First-principles data

PET-OMat-S (machine-learned potential) gives the (001) surface of FeGa3 (P42/mnm) (13.1 Å film) a surface energy of 1.5 J/m2.

r2SCAN meta-GGA gives the (100) face of tetragonal HfO2 (10.8 Å film) an ionization potential of 6.1 eV.